initially bare m-ZrO2(-111) at an oxygen replacement density of 3.0 nm⁻², with 2 Cl taking the place of each O, reaction O(surface) + Cl2(g) → 2 Cl(surface) + 1/2 O2(g), 1.33 nm^2 surface supercell; r2SCAN+rVV10 (remark: not checked against measurements); coverage-averaged reaction energy, 0 → this coverage: -1.30 eV
gaseous Ru(MeCp)⁺, cation of: (methylcyclopentadienyl)ruthenium; ωB97M-V//ωB97X-D3(BJ); 2S+1 (ground state): 1
O vacancy in the vicinity of the a-InGaZn4O7/a-HfO2 interface, 0.2 Å from interface 1 in a-HfO2, coordinated by 2 Hf and 1 Zn; HSE (remark: one site in one model; one charge is only metastable; the defect moves or rebonds away from this site; includes a wider rearrangement of the stack; not converged with the cell's size; a lower structure may be missing; this method missed its lab check; includes rebonding); vertical charge transition level above the VBM of amorphous InGaZn4O7 (charge +1 → +2): 2.14 eV; ΔQ = (Σ mi ΔR_i²)^½ between charge states +2 and +1: 22.4 amu^½ Å
amorphous In-Ga-Zn oxide (In:Ga:Zn = 3:2:1), In atom (with a share of the trapped electrons; neighbours O at 2.10, 2.16, 2.22 and 2.31 Å; nearest metal In at 2.82 Å; 5.3 Å from the defect) at interstitial H (charge -1; as a hydroxyl; nearest metals In at 2.6 Å, In at 2.7 Å, In at 2.9 Å, In at 2.9 Å and Ga at 3.2 Å); r2SCAN ΔSCF (remark: not checked against measurements; a learned potential made the glass; it may ionize in a larger cell; metals trap two of the electrons, and in HSE06 such forms are almost never as stable as charge +1; without the cell's charged background, about 0.2 eV higher per unit of positive charge); In 3d BE shift vs. mean In BE of the defect-free film: -0.58 eV
deposition of MoSi2(s) from MoO2Cl2(g) and 10 SiH3Cl(g), releasing 6 SiCl2(g), 2 SiO(g) and 15 H2(g); r2SCAN+rVV10//rev-vdW-DF2 (remark: this method missed its lab check, putting depositions too far uphill); ΔE_rxn (electronic): 10.40 eV; ΔG_rxn (200 °C, each gas at 1 bar): 2.63 eV; ΔG_rxn (300 °C, each gas at 1 bar): 1.19 eV; ΔG_rxn (400 °C, each gas at 1 bar): -0.26 eV
bare Rh(111) surface, surface Rh atom (bonded to 9 Rh, and to O of the adsorbate; level with the adsorbate-free surface's top heavy atom; one of 2 alike) beside intact adsorbed CF3COOH, θ = 1.01 nm⁻²; RPBE ΔSCF on r2SCAN+rVV10 geometries (remark: its lab check passed, but had no case like this); Rh 3d5/2 binding energy (referenced to the Fermi level, calibrated to one measured line): 306.98 eV; binding energy offset of the rhodium 3d5/2 photoemission peak from the substrate's own peak: -0.24 eV
SiMe3(NMe2) adsorbed on fluorinated anatase TiO2(101), with 5.2 terminal F and 5.2 bridging F per nm², coverage 0.86 per nm², intact; r2SCAN+rVV10 (remark: the gap nearly closes, so it's sensitive to the cell and method); surface deformation energy: 0.20 eV; energy cost of distorting the adsorbate from its free geometry to its adsorbed geometry: 0.12 eV; interaction energy of the strained adsorbate and surface in the distortion/interaction analysis: -1.18 eV; E_ads,nl (nonlocal dispersion part of the adsorption energy): -0.38 eV
thermal ALD RhSi film deposited on the Si-terminated (011) face of MnP-type RhSi (indexed with b < a < c) by dosing Rh(acac)3 before SiH3Cl in each cycle, doses: 10 Pa for 2 s then 100 Pa for 10 s, with 5 s purges, acac: acetylacetonate; a mean-field microkinetic model on rev-vdW-DF2 (worse than guessing on published processes) (remark: this model missed its lab check; growth from the precursor alone may be false; the model has no sink for the precursor's carbon, so any that stays limits growth; some by-products' volatility is assumed; self-limited growth, with solid SiO2 favoured); net Rh GPC at 400 °C: 2.9 atoms/nm²; net Si GPC at 400 °C: 3.9 atoms/nm²
amorphous InGaZnO4 cooled from the melt at 3 K/ps, O atom (bonded to 2 In and 1 Ga at 1.82 to 2.20 Å), sample 7, generated by quenching, no defect introduced; r²SCAN (remark: such values missed their lab check; a learned potential made the glass); oxygen-17 quadrupolar coupling C_Q: 5.36 MHz; quadrupolar asymmetry parameter ηQ: 0.50
(101) surface of α-cristobalite SiO2 with 4.9 Q³ silanols/nm², loss peak (mostly the O-H stretch of OH bonded to Si) in the infrared difference spectrum (after less before, reacting groups only, field normal to the surface, 20 cm-1 line width) of the step O-H* + SiMe3Cl → O-SiMe2Cl* + CH4, supercell cross-section 1.6 nm²; r2SCAN+rVV10 (remark: not checked against measurements; the product may have lower forms); IR band strength lost per cell, taken as that of one line with the same peak amplitude: 1.8 km/mol
Ru(0001)-(2×2) with 0.25 ML of O in hcp sites, C atom (in C14H17Ru; bonded to H, 2 C and Ru, and to Ru of the surface) of the adsorbed product of the step Ru(EtCp)2 → C14H17Ru* + H* (Ru(EtCp)2 dissociates at a C-H bond of an ethyl's CH3), θ = 0.99 nm⁻²; RPBE ΔSCF on r2SCAN+rVV10 geometries (remark: not checked against measurements; the product may have lower forms); C 1s core-level shift (CLS), vacuum-aligned by adding the adsorbate-free surface's work function, referenced to C bonded to H, 2 C and Ru in an isolated Ru(EtCp)2 molecule (heavy-neighbour distances 1.43, 1.43 and 2.18 Å): -0.20 eV
rock-salt MgO with 4 Be for Mg in 16 formula units, one quasi-random cell, (111) film at +1% biaxial strain, space group P1, pseudocubic axes a ≤ b ≤ c; PBEsol on r2SCAN+rVV10 geometries (remark: not checked against measurements; for one orientation of the dopants); mean O Born charge Z* parallel to a: -1.94 e; bb component of the Born effective charge tensor averaged over O sites: -1.95 e; Born effective charge along c averaged over all O ions: -1.94 e
hydroxylated α-Al2O3(0001) (15.3 bridging OH/nm²), C atom (in a molecule with no bond to the surface; bonded to 3 F and C; one of 2 alike) of intact adsorbed hexafluoroacetylacetone (enol), θ = 0.73 nm⁻²; HSE06 ΔSCF on r2SCAN+rVV10 geometries (remark: its lab check passed, but had no case like this; at best metastable, as a reacted form is lower; less sure, as electrons probably drifted into a level that the hole pulls down); C 1s XPS binding energy referred to the vacuum level of the surface before adsorption and calibrated to a single measured peak: 298.05 eV
rhombohedral YOF, silicon incorporated on the fluorine sublattice; G0W0@r2SCAN + r2SCAN relaxation energies (remark: a charge may not be stable; the host's gap may be too narrow; not converged with the cell's size; not checked against measurements); (2-/-) level relative to the valence band maximum: 6.07 eV
4H-SiC, interstitial nitrogen atom, spin-polarized, total moment 1 μB at charge state 0 and 0 μB at charge state -1, not the lowest-energy structure but a metastable one at charge state 0; DD-r2SCAN; ΔQ in the one-dimensional configuration coordinate diagram (0/-1): 4.49 amu^½ Å; ΔR_max between charge states 0 and -1: 0.58 Å
(321) twin boundary in rutile SnO2; HSE (remark: not checked against measurements); ideal work of separation: 1.82 J/m²
Co_2 supported on Si(100)(2×1)-F, two F per dimer (one on each dimer atom), energetically lowest form found, including reactive binding to the surface; r2SCAN+rVV10 (remark: this method missed its lab check; an atom lies within the surface; it reacts with the surface, and a lower structure may well be missing); energy gain per atom on clustering of isolated adatoms (positive if clustering is favorable): 0.08 eV; binding energy per atom relative to free atoms (positive = bound): 3.87 eV
AlN(10-10), with one NH2 on each top Al and one H on each top N, reaction N-H* + SiH3(NiPr2) → N-SiH3* + HNiPr2 (first ligand exchange), 0.93 nm² cell; transition-state theory on r2SCAN+rVV10 (remark: this method missed its lab check on barriers; a higher saddle may lie on the way); log k (base 10, s⁻¹) referenced to the adsorbed state, T = 100 °C: 1.2; log k (base 10, s⁻¹) referenced to the adsorbed state, T = 200 °C: 3.3; log k (base 10, s⁻¹) referenced to the adsorbed state, T = 300 °C: 4.6; log k (base 10, s⁻¹) referenced to the adsorbed state, T = 400 °C: 5.5
wz-GaN with a cation-site Lu concentration of 16.7%, relaxed lattice parameters and positions (zero stress), one Ga40Lu8N48 SQS, no configurational averaging; HSE (remark: not checked against measurements); cell length a: 3.277 Å; c: 5.238 Å
[AsO3(HO2)]²⁻ dianion in the aqueous phase, tetrahedral, singlet, ligand bound by 1 O, protonated at O; ligand, in any protonation state: peroxide; ωB97M-V/SMD//B3LYP-D4 with no outer waters; WBI between As and the ligand's donor O: 0.54; smallest As–O(oxo) WBI: 0.98; highest As–oxo Wiberg bond order: 1.05
amorphous oxide of In and Zn in the atomic ratio 1:2, O atom (neighbours Zn at 1.92 Å (which has 5 O), In at 2.09 Å (6 O), In at 2.14 Å (5 O), Zn at 2.14 Å (5 O); 2.5 Å from the defect) at interstitial H (charge 0; as H on metal; nearest metals Zn at 1.7 Å, In at 2.2 Å, Zn at 2.3 Å, Zn at 2.7 Å and In at 3.2 Å); r²SCAN (remark: a learned potential made the glass; the structure isn't a minimum in HSE06; this form is never the stable one in HSE06); atomic s spin population ρs in the PAW sphere: 0.001 electrons; np↑ − np↓ within the atomic PAW sphere: 0.077 electrons
amorphous oxide of In and Zn in the atomic ratio 2:1, In atom (bonded to 5 O; 3.29 Å from the defect) at interstitial H (charge -1; as a hydroxyl; nearest metals Zn at 2.5 Å, Zn at 2.6 Å, In at 2.6 Å, In at 2.6 Å and In at 2.8 Å); r²SCAN (remark: not checked against measurements; a learned potential made the glass; it may ionize in a larger cell; metals trap two of the electrons, and in HSE06 such forms are almost never as stable as charge +1; includes a lasting rearrangement of the glass; without the cell's charged background, about 0.2 eV higher per unit of positive charge; with the core hole its sign may differ); initial-state chemical shift of the In 1s binding energy from its mean in the defect-free film: -0.14 eV; defect-induced initial-state shift in the In 1s binding energy of the same atom: -0.18 eV
NiAl (Pm-3m), ruthenium diffusing by the vacancy mechanism, on the Ni sublattice, in a pair with one Ni vacancy; PBEsol on r2SCAN geometries (remark: not checked against measurements; activation energies built on it missed their lab check); Em (3D): 3.44 eV; highest transition-state energy among the impurity hops, referenced to the ground-state impurity–vacancy complex: 3.44 eV
rutile MgF2 (P4_2/mnm), interstitial hydrogen atom, atoms exchanged with reservoirs of the pure elements; r2SCAN with HSE06 band edges (remark: not checked against measurements); energy of defect formation with the Fermi level at the gap centre: 1.11 eV; thermodynamically stable charge state at EF = E_VBM + Eg/2: 1 e